Computed values

crystal	case	method	remark	shortest Cu-Cu bond distance [Å]	maximum bond distance r_max(Cu–Cu) [Å]	interatomic distance of the Cu-Cl bond (substrate to adsorbate) [Å]	interatomic distance of the Cu-Mo bond (substrate to adsorbate) [Å]
bare Cu(111)	surface Cu atom (bonded to 9 Cu, and to Cl and Mo of the adsorbate; 0.2 Å above the adsorbate-free surface's top heavy atom; one of 2 alike) beside the adsorbed product of the step MoCl4* → MoCl3* + Cl* (earlier: MoCl5 dissociates at its bond to Cl), coverage 1.14 per nm²	r²SCAN+rVV10	the product may have lower forms	2.47	2.66	2.50	3.08